DFT results

[GAM] In3GaSbAs3 [R3m]: formation energy = -0.1 eV/atom
[hybrid DFT (HSE06)] HgMn3Se3Te [P3m1] (remark: not the ground state): formation energy = -0.8 eV/atom
[MACE-MPA-0+D3(BJ) (machine-learned potential)] Cs2SrMgI2Br4 [I4/mmm]: formation energy = -2.0 eV/atom
[DFT-PBEsol] Ti3SiN2 [P63/mmc]: formation energy = -1.6 eV/atom
[BEEF-vdW] ZnAg3Zr4Bi4 [I4mm]: formation energy = -0.2 eV/atom
[DFT (LDA)] HfTiMoZn [P4mm]: formation energy = -0.2 eV/atom
[DFT (LDA)] GaB4As2P2Sb [P1] (remark: doubtful: it includes the strain energy of another functional's geometry): formation energy = -0.1 eV/atom
[DFT-PBEsol] BaCaAg4S4 [C2/m]: formation energy = -0.9 eV/atom
[TM] Cd3STeSe [Cm]: formation energy = -0.5 eV/atom
[hybrid DFT (HSE06)] La2NiTe [R-3m]: formation energy = -1.0 eV/atom
[DFT (LDA)] MoPt2Ag [P4/mmm] (remark: doubtful: it includes the strain energy of another functional's geometry): formation energy = -0.3 eV/atom
[MACE-MPA-0 (machine-learned potential)] Sr4PbTeSe4 [I4/m]: formation energy = -1.7 eV/atom
[WC] ZnTa2Se6 [P42/mnm] (remark: doubtful: it includes the strain energy of another functional's geometry): formation energy = -0.5 eV/atom
[GAM] ZrWSi [Ima2]: formation energy = -0.7 eV/atom
[rSCAN] Mg2AsCl [P4/mmm]: formation energy = -1.1 eV/atom
[DFT-PBEsol] Cd2GaBiO6 [R3]: formation energy = -1.2 eV/atom
[r2SCAN+rVV10] Lu2PbF2 [R-3m]: formation energy = -2.1 eV/atom
[DFT (r2SCAN)] MgY2Ag [Fm-3m]: formation energy = -0.2 eV/atom
[PET-OMat-S (machine-learned potential)] ordered GaP0.25As0.5Sb0.25 [P-4m2]: formation energy = -0.3 eV/atom
[DFT-PBEsol] LaRuZn [P-6m2]: formation energy = -0.1 eV/atom
[DFT-PBEsol] MgSc2Au [Fm-3m]: formation energy = -0.4 eV/atom
[DFT (LDA)] CsAgSn2O3 [C2] (remark: doubtful: it includes the strain energy of another functional's geometry): formation energy = -1.1 eV/atom
[DFT (LDA)] LiCdTeI [R3m]: formation energy = -0.9 eV/atom
[r2SCAN+D4] ordered Rb2Te0.5Se0.5 [P4/mmm]: formation energy = -1.2 eV/atom
[PBEsol+D3(BJ)] ordered Ga0.4Al0.6N [Imm2] (remark: doubtful: it includes the strain energy of another functional's geometry): formation energy = -1.1 eV/atom
[hybrid DFT (HSE06)] Ca3W2O9 [R-3m]: formation energy = -2.6 eV/atom
[optPBE-vdW] Zr2Zn2GaSn [P-6m2]: formation energy = -0.3 eV/atom
[SevenNet-l3i5 (machine-learned potential)] Ti2VMoC4 [R3m]: formation energy = -0.6 eV/atom
[DFT (r2SCAN)] Co2Ni2Ga3Hg [Fmmm]: formation energy = 0.0 eV/atom
[r2SCAN+rVV10] ordered WSe0.5STe0.5 [Cm]: formation energy = -0.6 eV/atom
[DFT (r2SCAN)] Cu2ScInW4O16 [C2]: formation energy = -2.2 eV/atom
[SevenNet-l3i5+D3(BJ) (machine-learned potential)] HfZrSnS6 [Cm]: formation energy = -1.3 eV/atom